DFT results

r2SCAN run on MgCd in Pmma, (001) surface, ending in Cd over Mg finished: surface energy = 0.64 J m-2
r2SCAN run on (0 1 0) MgNb₂S₄ surface in Pnnm, terminated by a half-occupied layer of Mg, with 2 S beneath finished: surface energy = 0.82 J m-2
r2SCAN run on (0 0 1) Au₄Ga surface in Cmmm, terminated by a half-occupied layer of Au, with Au₂Ga beneath finished: surface energy = 0.82 J m-2
r2SCAN run on (1 1 0) Sc₃Hf₂Si₄ surface in P4₁2₁2, terminated by a half-occupied layer of Sc, with 2 Si beneath finished: surface energy = 1.71 J m-2